Cu3Co3Ti2 (#69) by DFT-PBEsol (remark: doubtful: the cell and its end members may not have kept one structure) → energy of mixing from TiCu3 and TiCo3 in the Pm-3m structure -126.1 meV/atom